Calculated properties

Zr<sub>3</sub>SiO<sub>8</sub> in I-42m / r2SCAN / first-stage gravimetric Al uptake capacity: 16.7 %